formula, symmetry, case, method, result, experiment
SnNi2Au, Amm2, -, GGA-PBE, density 11.77 g/cm³; mean distance to the nearest neighbour 2.663 Å; lattice constant a 4.325 Å; lattice constant b 5.568 Å; lattice constant c 10.14 Å; mean distance from the Ni site to its 12 nearest neighbours 2.776 Å, -
Al4NiPt2Ir, Pmm2, -, GGA-PBEsol, density 11.51 g/cm³; mean distance to the nearest neighbour 2.549 Å; lattice constant a 2.934 Å; lattice constant b 4.288 Å; lattice constant c 8.591 Å; mean distance from the Pt site to its 8 nearest neighbours 2.632 Å, -
zinc-blende ZnSe, F-43m, +1% biaxial strain in the (001) plane, GGA-PBE, density 5.050 g/cm³; mean distance to the nearest neighbour 2.489 Å; shortest distance from Se to its first shell of neighbours 2.489 Å; longest distance from Se to its first shell of neighbours 2.489 Å, "unstrained ZnSe (cubic, F-43m): density = 5.26 g/cm³"
AlBAs2, P-6m2, -, rVV10, density 3.194 g/cm³; mean distance to the nearest neighbour 2.210 Å; lattice constant a 3.827 Å; mean distance from the As site to its 3 nearest neighbours 2.210 Å, -
Nb4C3N, Pm-3m, -, GGA-PBEsol, density 8.038 g/cm³; mean distance to the nearest neighbour 2.216 Å; lattice constant a 4.433 Å; mean distance from the Nb site to its 6 nearest neighbours 2.216 Å, -
MoFeNi2, Pmmm, -, GGA-PBEsol, density 9.541 g/cm³; mean distance to the nearest neighbour 2.465 Å; lattice constant a 2.542 Å; lattice constant b 3.675 Å; lattice constant c 5.016 Å; mean distance from the Ni site to its 12 nearest neighbours 2.550 Å, -
cubic InP, F-43m, +1% (001) biaxial strain, GGA-PBE, density 4.530 g/cm³; mean distance to the nearest neighbour 2.589 Å; shortest distance from P to its first shell of neighbours 2.589 Å; longest distance from P to its first shell of neighbours 2.589 Å; strain normal to the (001) plane -1.060 %, "unstrained InP (cubic, F-43m): density = 4.79 g/cm³"
InGa2Al3As6, P31m, -, GGA-PBE, density 4.431 g/cm³; mean distance to the nearest neighbour 2.498 Å; lattice constant a 7.099 Å; lattice constant c 6.738 Å; mean distance from the As site to its 4 nearest neighbours 2.517 Å, -